Computed values

Formula & Symmetry & Case & Theory & Result \\
\hline
HfNb$_2$Mo$_3$ & Cmmm, #65 & fixed TaNb$_2$Mo$_3$ cell & DFT-PBEsol & ρ(300 K) 11 μΩ-cm \\
Lu$_2$ScS$_4$ & Cm, #8 & - & SevenNet-l3i5 (machine-learned potential) & formation enthalpy -2.0 eV per atom \\